DFT results

| Formula | Symmetry | System | measured | Theory | Remark | Result |
|---|---|---|---|---|---|---|
| Ge$_{2}$BiSbTe$_{5}$ | R3m | - | - | r2SCAN+rVV10 | - | formation energy -0.11 eV per atom |
| Li$_{2}$TaNbSe$_{6}$ | R3 | - | - | SevenNet-0 (machine-learned potential) | - | lowest optical phonon at the zone centre (negative if imaginary) 20.26 cm⁻¹ |
| GeC | P3m1 | -4.5% biaxial strain in the (0001) plane | - | r2SCAN+D3(BJ) | without LO-TO splitting | highest zone-center phonon 845 cm⁻¹ |
| Ca$_{2}$PbZrO$_{6}$ | Fm-3m | - | - | MACE-MPA-0 (machine-learned potential) | - | lowest optical phonon at the zone centre (negative if imaginary) -238.6 cm⁻¹ |
| Tl4Ga4S3Se5 | P3m1 | - | - | PBE+D3(BJ) | - | lattice constant a 3.878 Å; lattice constant c 32.31 Å; density 6.265 g/cm³; mean distance to the nearest neighbour 2.557 Å; shortest distance from Se to its first shell of neighbours 2.513 Å; longest distance from Se to its first shell of neighbours 2.681 Å |
| Mg$_{2}$ZnO$_{3}$ | P-3m1 | +2.4% biaxial strain in the (0001) plane | - | LDA | - | electron effective mass 0.31 electron masses |
| LaZn$_{3}$Si$_{2}$ | P6/mmm | - | - | PET-OMAD-S (machine-learned potential) | - | elastic constant C44 21.89 GPa |
| LiTaO3 | R-3 | R3 order with 57% unlike pairs | LiTaO3 (trigonal, R3c): density 7.45 g/cm³ (single crystal, 298 K) | GGA-PBE | - | density 5.165 g/cm³; mean distance to the nearest neighbour 1.880 Å; lattice constant a 5.390 Å; lattice constant c 36.17 Å |
| calcite-type GaBO$_{3}$ | - | - | - | PET-OMat-S (machine-learned potential) | - | lowest optical phonon at the zone centre (negative if imaginary) 197.3 cm⁻¹ |
| InAlC | F-43m | - | - | optB88-vdW | - | volume 16.9 Å³ per atom |
| Zn$_{2}$SeS | P-4m2 | - | - | PET-MAD-S 1.6+D3(BJ) (machine-learned potential) | - | shear modulus (Hill average) 32.08 GPa; Young's modulus (Hill average) 83.53 GPa; elastic constant C11 121.4 GPa; elastic constant C12 32.41 GPa; elastic constant C13 57.05 GPa; elastic constant C33 96.14 GPa |
| Ba2SrTi3O9 | P-3m1 | - | - | GGA-PBEsol | - | volume 12.5 Å³ per atom |